Simulation summary

HSE06 gives a N substitutional on O (NO) in ZnO (charge +2, spin 1/2, about Cs symmetry, nucleus: Zn with 2 O at 1.91 Å, 1 N at 1.93 Å and 2 Zn at 2.75 Å, 1.93 Å from the atom with the most spin) (remark: this charge is never the stable one; the isotropic part lacks core polarization) an isotropic part of the zinc-67 hyperfine coupling of -19.8 MHz and a ⁶⁷Zn anisotropic hyperfine constant b (A∥ = a + 2b) of -0.92 MHz.